Computed values

| Formula | System | Functional | Remark | Result |
|---|---|---|---|---|
| an adlayer of SiF on Si-terminated Mo5Si3(110) | 1.01 nm² cell | RPBE//rev-vdW-DF2 | not checked against measurements; lies above a mixture of thinner and denser layers in rev-vdW-DF2 | E$_{f}$/adsorbate (mean) at 6.0 per nm², gas references HF, SiH$_{4}$ and H$_{2}$ -1.05 eV |
| NH on CoSi$_{2}$(110) with mixed Co/Si termination | supercell area of 1.21 nm² | optB88-vdW//rev-vdW-DF2 | not checked against measurements; the surface itself rearranges; at best metastable in rev-vdW-DF2 | mean reaction energy per adsorbate for forming the adlayer from NH$_{3}$(g) and H$_{2}$(g), at 12.4 nm⁻² -0.33 eV |
| an adlayer of atomic N on N/Ti-terminated TiN(100) | 1.07 nm² cell | optB88-vdW//rev-vdW-DF2 | not checked against measurements; the surface itself rearranges | E$_{f}$ per adsorbate at 3.7 nm⁻² (average, referenced to N$_{2}$(g)) 0.96 eV; E$_{f}$ per adsorbate at 5.6 nm⁻² (average, referenced to N$_{2}$(g)) 1.03 eV; E$_{f}$ per adsorbate at 7.5 nm⁻² (average, referenced to N$_{2}$(g)) 1.08 eV; E$_{f}$ per adsorbate at 9.3 nm⁻² (average, referenced to N$_{2}$(g)) 1.09 eV; E$_{f}$ per adsorbate at 11.2 nm⁻² (average, referenced to N$_{2}$(g)) 1.11 eV |
| adlayer of atomic Ru on Ru/Si-terminated CsCl-type RuSi(110) | supercell area of 0.97 nm² | rev-vdW-DF2 | not checked against measurements | mean energy of formation per adsorbate from Ru(s) at 1.0 per nm² 1.86 eV |
| surface-bound SiH on the (111) facet of iridium | supercell area of 1.03 nm² | RPBE//rev-vdW-DF2 | - | mean reaction energy per adsorbate for forming the adlayer from SiH$_{4}$(g) and H$_{2}$(g), at 1.0 nm⁻² -1.68 eV; mean reaction energy per adsorbate for forming the adlayer from SiH$_{4}$(g) and H$_{2}$(g), at 3.9 nm⁻² -1.59 eV; mean reaction energy per adsorbate for forming the adlayer from SiH$_{4}$(g) and H$_{2}$(g), at 5.8 nm⁻² -1.49 eV; mean reaction energy per adsorbate for forming the adlayer from SiH$_{4}$(g) and H$_{2}$(g), at 7.8 nm⁻² -1.39 eV; mean reaction energy per adsorbate for forming the adlayer from SiH$_{4}$(g) and H$_{2}$(g), at 9.7 nm⁻² -1.19 eV; mean reaction energy per adsorbate for forming the adlayer from SiH$_{4}$(g) and H$_{2}$(g), at 10.7 nm⁻² -1.07 eV |
| an adlayer of dmpd on Ru(10-11) | 0.93 nm² cell, dmpd: 2,4-dimethylpentadienyl | r2SCAN+rVV10//rev-vdW-DF2 | not checked against measurements; a forced packing, past saturation | mean reaction energy per adsorbate for forming the adlayer from CH$_{4}$(g) and H$_{2}$(g), at 3.2 nm⁻² 5.86 eV |
| surface-bound SiH$_{3}$ on the (211) facet of rhodium | supercell area of 1.07 nm² | rev-vdW-DF2 | - | mean reaction energy per adsorbate for forming the adlayer from SiH$_{4}$(g) and H$_{2}$(g), at 2.8 nm⁻² -2.84 eV |
| Br/ZrSi$_{2}$(021) adatom layer (Si-terminated substrate, axes c < a < b) | supercell area of 0.92 nm² | optB88-vdW//rev-vdW-DF2 | not checked against measurements | E$_{f}$ per adsorbate at 7.6 nm⁻² (average, referenced to Br$_{2}$(g)) -1.75 eV; E$_{f}$ per adsorbate at 8.7 nm⁻² (average, referenced to Br$_{2}$(g)) -1.66 eV; E$_{f}$ per adsorbate at 9.8 nm⁻² (average, referenced to Br$_{2}$(g)) -1.60 eV |